Within r²SCAN, LaCrAsS (P4/nmm, No. 129) is found to have a density of states N(E) averaged over approximately EF ± 0.4 eV of 0.196 states/eV per atom and a largest on-site spin moment of 3.203 μB.
Neutral antisite Cu on the Sb sublattice in copper manganese antimonide (CuMnSb) (I4̄m2, No. 119) (24-atom host supercell) was studied in GGA-PBEsol, where its density of states N(E) averaged over approximately EF ± 0.4 eV equals 0.425 states/eV per atom, its degree of spin polarisation around EF equals -8.29 %, its total spin moment ms of the cell equals 0.438 μB and its largest on-site spin moment equals 3.860 μB.
Ge substituting for P (4-fold site) in Cu₄TiP₂As₂ (P4/mmm, No. 123) (1 out of 8) was studied in GGA-PBEsol, where its density of states N(E) averaged over approximately EF ± 0.4 eV equals 0.542 states/eV per atom.
Within GGA-PBE, intermetallic TiNiCd (P6̄2m, No. 189) is found to have a density of states N(E) averaged over approximately EF ± 0.4 eV of 0.951 states/eV per atom.
Within DFT-LDA, a neutral S vacancy (next to 2 Mo and 1 Re) in a sheet of MoReS4 (36-atom cell) is found to have a density of states N(E) averaged over approximately EF ± 0.4 eV of 0.331 states/eV per atom.
Within DFT-LDA, a neutral Hf-site vacancy (site 1 of 2) in ordered Hf₀.₇₅Zr₀.₂₅N (Cm, No. 8) (40-atom host supercell) is found to have a density of states N(E) averaged over approximately EF ± 0.4 eV of 0.269 states/eV per atom.
intermetallic AlCu (R3̄m, No. 166) was studied in GGA-PBE, where its density of states N(E) averaged over approximately EF ± 0.4 eV equals 0.306 states/eV per atom.
Within DFT-LDA, SiSn (P3m1) is found to have a density of states N(E) averaged over approximately EF ± 0.4 eV of 0.125 states/eV per atom.
Within LAK, a neutral native Mo interstitial in NbMoSe₃Te (P3m1, No. 156) (24-atom host supercell) (remark: doubtful: the average over energy may be far from the value at the Fermi level itself, and can even change the other way) is found to have a density of states N(E) averaged over approximately EF ± 0.4 eV of 0.437 states/eV per atom.
Neutral antisite Cu on the Ag sublattice in intermetallic PdAgCu₂ (P4/mmm, No. 123) (32-atom host supercell) was studied in GGA-PBEsol, where its density of states N(E) averaged over approximately EF ± 0.4 eV equals 0.322 states/eV per atom.
Within WC, B2 MgAu is found to have a density of states N(E) averaged over approximately EF ± 0.4 eV of 0.277 states/eV per atom.
A neutral Zr vacancy in rock-salt ZrC (Fm-3m) (32-atom cell) was studied in GGA-PBEsol, where its density of states N(E) averaged over approximately EF ± 0.4 eV equals 0.265 states/eV per atom.